Simulation summary

Crystal & Case & Functional & Remark & Transition level above valence band of GaAs (+2/+1) [eV] \\
\hline
missing As atom with added F near the Al2O3-on-As-terminated-GaAs(001) interface & 0.7 Å deep in GaAs, interface 1, top As-terminated GaAs(001)/Al2O3 interface & TASK & one site in one model; a metastable level in HSE06; its depth differs with its charge; the same calculation in HSE06 missed its lab check & 0.40 \\